{"formula": "RbKAg2Te2", "sg": "P-3m1", "xc": "WC", "hole effective mass (harmonic mean over directions) [m_e]": 0.123}
{"formula": "YGaAl6N8", "sg": "P-42m", "xc": "DFT-HSE06", "calculated largest spacing between adjacent energy levels near the Fermi level [eV]": 3.929, "calculated ε(lowest unoccupied) − ε(highest occupied) [eV]": 3.929}
{"formula": "Ta11W (010) surface", "sg": "Cmmm", "case": "film 13.9 angstroms in thickness", "xc": "r2SCAN+SOC", "work function φ [eV]": 4.83}
{"formula": "Ba2Pd3AgSb4", "sg": "P-4m2", "case": "neutral Ag self-interstitial (Ag_i), 30 atoms per supercell", "xc": "OFR2", "mean density of states in a window of roughly ±0.4 eV centred on EF [states/eV per atom]": 0.419}
{"formula": "Mo10Si5P", "sg": "C2", "case": "neutral Si monovacancy (V_Si) (next to 10 Mo), 32-atom simulation cell, with respect to the elemental phases", "xc": "DFT-PBEsol", "ΔEf [eV]": 3.11}
{"formula": "Pt7Ni2 (11-20) surface", "sg": "P-31m", "case": "film 7.1 angstroms in thickness", "xc": "DFT-HSE06", "net magnetic moment μ [μB/atom]": 0.64}
{"formula": "Mn2FeAs (110) surface", "sg": "F-43m", "case": "film 4.0 angstroms in thickness", "xc": "DFT-PBEsol", "specific surface energy [J/m^2]": 2.03}
{"formula": "Ba2Y2O5", "sg": "C2/m", "case": "(010) surface, 6.4 Å film", "xc": "DFT (LDA)", "CBM depth below vacuum [eV]": 0.82}